DFT-PBE gives the (100) surface of tetragonal SrHfO3 (I4/mcm) (8.6 Å film) (remark: doubtful: it includes the strain energy of another functional's geometry) a surface energy of 1.25 J/m².
DFT-PBE gives a neutral Si-on-Co antisite in IrCoSi4 (R-3m) (24-atom cell) a density of states within about 0.4 eV of the Fermi level of 0.291 states/eV per atom.
When AlN (P63mc) is measured, the ionisation energy is 9.5 eV (air-exposed epitaxial film, unchanged after sputter and anneal, synchrotron ARUPS). revTPSS gives the (10-10) surface of wurtzite AlN (P63mc) (13.5 Å film) an ionization energy of 5.66 eV.
revTPSS gives a neutral N vacancy (site 1 of 2) in Ta6CN2 (P312) (27-atom cell) a density of states within about 0.4 eV of the Fermi level of 0.446 states/eV per atom.
MACE-MPA-0 (machine-learned potential) gives CdZn4S4Te (R3m) a bulk modulus of 54 GPa.
HSE06@PBE predicts that F on the O site in CsAuO (No. 139) (25% F doping) (remark: doubtful) has a theoretical widest gap near the Fermi level of 1.138 eV.
PET-OMat-S (machine-learned potential) predicts that Si substituting for Ga (site 1 of 2) in GaAl3N4 (Cm) (1 in 4) has a substitution energy of -0.63 eV.
DFT-PBE predicts that the (11-20) surface plane of TiAl (No. 187) (t_film = 7.1 Å) (remark: doubtful: it includes the strain energy of another functional's geometry) has a surface energy of 1.52 J/m².
MACE-MPA-0+D3(BJ) (machine-learned potential) predicts that the (10-10) surface plane of MgZnO₂ (No. 166) (t_film = 4.3 Å) has a surface energy of 2.30 J/m².
DFT-PBEsol predicts that MgZn₃O₄ (No. 6) has a volume of 11.8 Å³ per atom.
DFT-r2SCAN gives the (11-20) surface plane of InGaAs₂ (No. 156) (t_film = 10.4 Å) a surface energy of 0.49 J/m².
DFT-HSE06 gives N substituting for C in a sheet of C (1 in 32) (remark: doubtful) a work function of 3.45 eV.
DFT-PBEsol gives the (110) surface plane of MnCoB₄ (No. 25) (t_film = 9.4 Å) (remark: doubtful) a surface energy of 2.65 J/m².
RPBE predicts that Cu3Au-type Ni₃In has a density of states within about 0.2 eV of the Fermi level of 0.992 states/eV per atom, a mean Fermi velocity of 2.312 10⁵ m/s, a spin polarisation near the Fermi level of -57.75 % and a largest spin moment on one atom of 0.256 μB.
DFT-PBEsol gives a neutral Ge-on-Si antisite in GeSiO4 (P21/c) (36-atom cell, from the pure elements) (remark: doubtful) a formation energy of 2.98 eV.
SevenNet-l3i5 (machine-learned potential) predicts that CaCdS₂O₈ (No. 38) has a formation energy of -1.78 eV per atom.
DFT-PBEsol predicts that Ga₂AlP₂As (No. 156) has a static dielectric constant of 12.6.
DFT-r2SCAN predicts that the (110) surface plane of TiNbGe₄ (No. 22) (t_film = 6.5 Å) has a density of states within about 0.2 eV of the Fermi level of 0.456 states/eV per atom.
DFT-PBE predicts that the (001) surface plane of alpha-cristobalite-like CO₂ (t_film = 16.9 Å) has a surface energy of -0.73 J/m².
SevenNet-0 (machine-learned potential) predicts that Sb₂Sn₂O₇ (No. 227) has a shear modulus (Hill average) of 65.01 GPa, a Young's modulus (Hill average) of 172.1 GPa, an elastic constant C11 of 259.8 GPa, an elastic constant C12 of 114.4 GPa, an elastic constant C44 of 60.31 GPa and a highest zone-centre vibration of the computed cell of 672.2 cm⁻¹.
DFT-r2SCAN predicts that the (001) surface plane of orthorhombic IrSi (t_film = 12.5 Å) (remark: doubtful: it includes the strain energy of another functional's geometry) has a surface energy of 2.41 J/m².
PBEsol+SOC predicts that Pt on the Pd site (site 1 of 2) in HfTaPd₂Si₄ (No. 6) (-1% biaxial strain in the (100) plane (indexed on the ordered cell), 25% Pt doping) has a density of states within about 0.4 eV of the Fermi level of 0.387 states/eV per atom.
DFT (LDA) gives H on the O site in CaCl2-type TiO₂ (No. 58) (biaxial ε_∥ = -1.5% on (100), 12.5% H) a net spin moment of the cell of 0.935 μB and a largest spin moment on one atom of 0.401 μB.
optB88-vdW gives a sheet of Hf2SnS6 (C2/m) (1 layer) a cleavage energy of 0.37 J/m².